Computed values

Q: What does r²SCAN give for Hf2 In1 Nb1 (space group P4/mmm)?
A: The formation energy is -0.18 eV/atom.

Q: What does GAM give for La4Pt (space group P2/m)?
A: The formation energy is -0.27 eV/atom.

Q: What does HSE06 give for Al3 N3 O4 Si2 (space group I-4m2)?
A: The formation energy is -1.27 eV/atom.

Q: What does OFR2 give for Ag3 Pt1 (space group Pm-3m)?
A: The formation energy is -0.01 eV/atom.

Task: estimate the r²SCAN result for Al1 Lu1 Zn1 (space group Imma).
Answer: formation energy -0.47 eV/atom

Q: What does r²SCAN+D3(BJ)-ATM give for Ge1 O4 Zn2 (space group I-42m) (remark: doubtful: it includes the strain energy of another functional's geometry)?
A: The formation energy is -1.71 eV/atom.

Task: estimate the HSE06 result for InWN3 (space group P21/m) (remark: doubtful: it includes the strain energy of another functional's geometry).
Answer: formation energy -0.01 eV/atom

Q: What does r²SCAN+rVV10+SOC give for Ga2 In1 P3 (space group C222) (remark: doubtful: it includes the strain energy of another functional's geometry)?
A: The formation energy is -0.44 eV/atom.

Q: What does SevenNet-l3i5 (machine-learned potential) give for O4 Ta1 Ti1 (space group I41md)?
A: The formation energy is -2.86 eV/atom.

Q: What does HSE06 give for H1 La1 S1 (space group P-6m2) (remark: doubtful: it includes the strain energy of another functional's geometry)?
A: The formation energy is -1.75 eV/atom.

Q: What does LDA give for Ag5 Rh1 (space group P4/mmm)?
A: The formation energy is 0.12 eV/atom.

Q: What does r²SCAN give for As3 I1 O4 (space group P4/mmm)?
A: The formation energy is -0.66 eV/atom.